Simulation summary

[r2SCAN+D4] Hf2GeTe2 (space group P-3c1), (0001) surface: vacuum work function = 5.11 eV
[DFT-r2SCAN] L12 Al3Y (space group Pm-3m), (210) slab: vacuum work function = 3.39 eV
[DFT-r2SCAN] ReCaO4 (space group Cmcm), (130) slab: vacuum work function = 4.68 eV
[DFT-r2SCAN] Zr3FeSb3 (space group Cmc21), (130) surface: vacuum work function = 4.12 eV
[DFT-PBEsol] Ta4SrC4 (space group I4/m), (100) slab: vacuum work function = 3.12 eV
[r2SCAN+rVV10] Sn5Nb16C12 (space group P-6m2), (0001) slab: vacuum work function = 5.17 eV
[DFT-r2SCAN] Ag6V2C (space group P-3m1), (0001) slab: vacuum work function = 4.29 eV
[r2SCAN+rVV10] Ag2Pt (space group Cmcm), (131) slab: vacuum work function = 4.97 eV